Computed values

compound  system  theory  remark  result
AlN (aluminum nitride)  C_N-Ti_Al complex, charge +1, spin 1/2, about C3v symmetry, nucleus: Al with 3 N at 1.87 to 1.89 Å and 1 C at 1.98 Å, 1.98 Å from the atom with the most spin, mean of 3 alike  r2SCAN on HSE06 geometries  the isotropic part lacks core polarization  isotropic ²⁷Al hyperfine coupling a -21.7 MHz; axial ²⁷Al hyperfine coupling b (A∥ = a + 2b) 1.71 MHz
the reaction Ru(C6H6)(chd)* → Ru(cyclo[CCHCHCHCHCH])(chd)* + H* on Ru(10-15) precovered with 1.2 chd per nm²  1.69 nm² cell, chd: 1,3-cyclohexadiene  rev-vdW-DF2  this method missed its lab check on clean surfaces' barriers  energy of the transition state relative to the gas-phase reactant -2.59 eV; energy of the transition state less that on the clean surface, both relative to the gas 1.25 eV